Computed values

DFT (r2SCAN) gives Hf2RuIn [P4/mmm] a permittivity at 633 nm (ε1) of 4.7 and a permittivity at 633 nm (ε2) of 28.